Calculated properties

WC run on monoclinic AuKCl2 (C2/m), (1 0 0) surface, 8.1 Å slab (remark: doubtful: it includes the strain energy of another functional's geometry) finished: surface energy σ = 0.05 J/m2
r²SCAN+SOC run on tetragonal Au4Pd2Sr (I4/mmm), (1 0 0) surface, 7.0 Å slab (remark: doubtful: it includes the strain energy of another functional's geometry) finished: surface energy σ = 1.06 J/m2